At the r²SCAN+rVV10//rev-vdW-DF2 level, CH2CHCCH2 adsorbed on the Ru(10-15) surface (remark: the same calculation in rev-vdW-DF2 missed its lab check) shows an E_f (vs. CH4(g), H2(g)) of 2.74 eV.
At the HISS level, interstitial Cl in amorphous InGaZnO4 of low density (5.53 g/cm³) (at a site where it rests at charge -1 as a chloride ion, with Cl bonded to Zn at 2.28 Å, Zn at 2.63 Å, Fermi level at the conduction band minimum, against ½Cl2) (remark: a learned potential made the glass; not checked against measurements; one site in one model) shows a formation energy in charge state -1 of -1.56 eV.
According to RPBE//rev-vdW-DF2, (CH3)3CN-precovered Mo(110) (2.9 (CH3)3CN per nm²) with adsorbed NH2NH (1.75 nm² cell) (remark: the same calculation in rev-vdW-DF2 missed its lab check on clean surfaces) has an E_f (vs. NH3(g), H2(g)) of 1.25 eV.